r2SCAN gives Ba₃₂Y₁₅CuO₄₈F₁₆ (Cm) a volume of 18.4 Å³ per atom.
r2SCAN predicts that MgHf₄Nb₆Sn₄C₈ (P2/m) has a volume of 15.5 Å³ per atom.
HSE06 predicts that Ca₂La₂Re₂O₉ (P321) has a volume of 13.9 Å³ per atom.
r2SCAN gives NiIrGa3 (P3m1) a volume of 14.8 Å³ per atom.
r2SCAN+rVV10 predicts that Li₄BeAl₆SiO₈N₄ (Pmn2₁) has a volume of 9.7 Å³ per atom.
rev-vdW-DF2 gives ordered W₀.₅Mo₀.₅S₂ (Pmma) a volume of 18.0 Å³ per atom.
r2SCAN predicts that LiMgMnIn14As16 (C2) has a volume of 27.4 Å³ per atom.
r2SCAN gives Na₄GeNb₂TeO₁₂ (C2/m) a volume of 13.2 Å³ per atom.
LAK predicts that Ba24Ca24Mg23Si3P46 (Cm) has a volume of 26.9 Å³ per atom.
r2SCAN gives Ho₂Sc₃Se₆ (C2/m) a volume of 23.2 Å³ per atom.
r2SCAN gives monoclinic GaAlO3 (C2/m) a volume of 9.8 Å³ per atom.
r2SCAN gives Ti6Sn2H (I4/mmm) a volume of 16.1 Å³ per atom.
r2SCAN gives Mg₂Ru₄Al₃ (I4/mmm) a volume of 14.6 Å³ per atom.
r2SCAN predicts that Be₂BPN₄ (Pc) has a volume of 7.3 Å³ per atom.
r2SCAN predicts that Rb₂HgH₄ (P2₁/m) has a volume of 23.2 Å³ per atom.
r2SCAN+rVV10 gives Ta₉S₁₆ (P3̄m1) a volume of 18.6 Å³ per atom.
HSE06 predicts that Gd3TaO4N2 (Cmc21) has a volume of 14.7 Å³ per atom.
PBE0 gives Ba₂₃Sr₆NiO₃₀ (P1) a volume of 20.2 Å³ per atom.
r2SCAN+rVV10 gives WTe3O12 (P21) (no spin) a volume of 12.3 Å³ per atom.
r2SCAN+rVV10 predicts that Ba₃LaSb₂ (Immm) has a volume of 40.4 Å³ per atom.
r2SCAN gives Tm₆MgSb₂ (P6̄2m) a volume of 27.4 Å³ per atom.
r2SCAN gives LiZr2TaC2O2 (R-3m) a volume of 11.4 Å³ per atom.
r2SCAN predicts that CdZnIn4Se4S4 (F-43m) has a volume of 24.1 Å³ per atom.
HSE06+D3 gives PtRuP₈F₂₄ (C2) a volume of 16.6 Å³ per atom.
r2SCAN+rVV10 predicts that NdAuS₂ (R3̄m) has a volume of 29.0 Å³ per atom.
r2SCAN+U gives InCrTeO₆ (P3̄1c) a volume of 11.4 Å³ per atom.
r2SCAN predicts that LaTa₆Mo₂C₈ (P1̄) has a volume of 14.4 Å³ per atom.
r2SCAN+rVV10 gives Zn2Ti3Se2S6 (P4332) a volume of 20.4 Å³ per atom.
r2SCAN+rVV10 predicts that GdSc22CrTe12Se24 (Pmm2) has a volume of 26.6 Å³ per atom.
r2SCAN predicts that Pd₁₅Se₂ (Cmmm) has a volume of 15.7 Å³ per atom.
r2SCAN gives Cr3Mo2O12 (Pbcn) a volume of 12.7 Å³ per atom.
r2SCAN+rVV10 gives KIr₂Sb₂ (I4/mmm) a volume of 24.7 Å³ per atom.